Formula & Symmetry & Case & expt. & Functional & Remark & Result \\
\hline
AgAlLi$_2$ & F-43m, no. 216 & $\mathrm{Ag_{Li}}^{×}$ defect (next to 4 Al and 4 Li), 32-atom cell & - & DFT-PBEsol & - & DOS within ~0.4 eV of E$_F$ 0.320 states/eV per atom \\
ilmenite zinc metastannate & - & (0001) facet, 9.5 Å film & - & DFT (LDA) & doubtful: it includes the strain energy of another functional's geometry & specific surface energy 0.52 J/m2 \\
3R-calcium disilicide & - & (10-11) facet, 9.7 Å film & - & DFT-r2SCAN & - & DOS within ~0.2 eV of E$_F$ 0.520 states/eV per atom \\
calcium sulphate & Pmn2$_1$, no. 31 & $\mathrm{Va_{S}}^{×}$ defect, 24-atom cell, from the pure elements & - & vdW-DF-cx & doubtful: it includes the strain energy of another functional's geometry & defect formation energy 12.35 eV \\
Si$_4$TaTi & Amm2, no. 38 & $\mathrm{Ge_{Si}}$ defect (site 3 of 4), 25% Ge & - & rev-vdW-DF2 & - & DOS within ~0.4 eV of E$_F$ 0.433 states/eV per atom \\
Ag$_7$Li & Fm-3m, no. 225 & $\mathrm{In_{Ag}}$ defect (next to 12 Ag), 3.57% In & - & DFT (LDA) & - & DOS within ~0.4 eV of E$_F$ 0.274 states/eV per atom \\
Ni2In-type CoGeMn & - & (11-20) facet, 8.2 Å film & - & DFT-PBE & - & calculated bandgap energy 0.00 eV \\
TaNbO5 & Pmc21 & - & - & LDA+U & - & V/N 12.0 Å3/atom \\
Al$_4$Rh$_3$Ru & Im-3m, no. 229 & - & - & DFT-PBEsol & - & DOS within ~0.4 eV of E$_F$ 0.191 states/eV per atom; Voigt–Reuss–Hill shear modulus 122.6 GPa; polycrystalline Young's modulus (Hill) 309.4 GPa; highest Gamma-point phonon wavenumber of the calculated cell 354.0 1/cm; E$_{mix}$ (ref. RhAl and RuAl, both Pm-3m) -50.73 meV per atom; Poisson's ratio (Voigt–Reuss–Hill average) 0.261 \\
selenium & P3$_1$21, no. 152 & $\mathrm{Sb_{Se}}$ defect, 1 in 27 & - & DFT-PBEsol & - & substitution energy -0.01 eV \\
GeO$_4$Si & P2$_1$, no. 4 & (001) facet, 14.1 Å film & - & HSE06@PBE & - & calculated min. direct gap 4.900 eV \\
rock-salt lead sulphide & - & - & band gap = 0.42 eV (NaCl type) & DFT-PBE & - & calculated bandgap energy 0.50 eV \\